First-principles data

r²SCAN+rVV10 gives ScPb (Fm-3m) a magnetic moment per atom of 0.00 μ_B/atom.
r²SCAN+rVV10 gives Cs2PtF4 (P4/mmm) a magnetic moment per atom of 0.00 μ_B/atom.
r2SCAN gives ZnBe2O3 (Imm2) a magnetic moment per atom of 0.00 μ_B/atom.
r2SCAN predicts that La2Pd2Pb (P4/mbm) has a magnetic moment per atom of 0.00 μ_B/atom.